Calculated properties

compound, symmetry, case, measured, theory, remark, result
BiAs5Se2Te7, -, "sheet, on the lattice of BiSb5Se2Te7", -, LAK, -, mean electron mass 0.16 m_e
GaBNP, P-6m2, -, -, LDA, -, energy of formation -0.08 eV/atom
PtCu, Amm2, -, -, GGA-PBEsol, -, density of states within about 0.2 eV of the Fermi level 0.816 states/eV per atom; mean Fermi velocity 4.540 10⁵ m/s
Sn2TeS, P4/mmm, -, -, WC, -, computed band gap 0.00 eV
zinc-blende SiGe, -, +0.75% biaxial strain in the (001) plane, "Si0.5Ge0.5 (alloy, amorphous): optical gap = 1.45 eV (film, hydrogenated a-Si,Ge:H, about 50 at.% Ge, glow discharge, Tauc plot)", GW (G₀W₀@PBE), -, computed band gap 0.87 eV
tricobalt tetraselenide, C2/m, -, -, r²SCAN, -, net moment 0.23 μB/atom
CoCd2TeO6, Fm-3m, on the lattice of CoPb2TeO6, -, GGA-PBE, -, net moment 0.32 μB/atom
HfSnO4, P-3m1, -2% biaxial strain in the (0001) plane, -, GGA-PBE, -, computed band gap 2.56 eV
α-cesium tin bromide, -, -0.5% biaxial strain in the (110) plane, -, GGA-PBEsol, -, volume 38.4 Å³/atom
Sn2Ge3Si3, Cm, -, -, GFN1-xTB (tight binding), without LO-TO splitting, top optical phonon 449 cm-1
rock-salt calcium telluride, -, -2% uniaxial strain along [001], "unstrained CaTe (B1, Fm-3m): density = 4.33 g/cm³", GGA-PBEsol, -, density 4.522 g/cm³; mean distance to the nearest neighbour 3.087 Å; shortest distance from Ca to its first shell of neighbours 3.087 Å; longest distance from Ca to its first shell of neighbours 3.158 Å; mean transverse strain 0.263 %
SrHfSb6, Cm, at 6 GPa, -, LAK, -, computed band gap 0.00 eV